{"compound": "Ba3B6O11(OH)2", "space_group": "Pc", "method": "hybrid DFT (HSE06)", "calculated minimum vertical gap between the valence and conduction bands [eV]": 6.61, "calculated band gap including spin-orbit coupling [eV]": 6.61}
{"compound": "La3Mn2N5", "space_group": "Immm", "method": "hybrid DFT (HSE06)", "calculated minimum vertical gap between the valence and conduction bands [eV]": 0.56}
{"compound": "Rb2Cu2NiCl6", "space_group": "P-1", "method": "hybrid DFT (HSE06)", "calculated minimum vertical gap between the valence and conduction bands [eV]": 3.18}
{"compound": "KTlZrS3", "space_group": "P2_1/m", "method": "hybrid DFT (HSE06)", "calculated minimum vertical gap between the valence and conduction bands [eV]": 1.77, "calculated band gap including spin-orbit coupling [eV]": 1.68, "calculated lowest direct energy gap with spin–orbit effects [eV]": 1.76}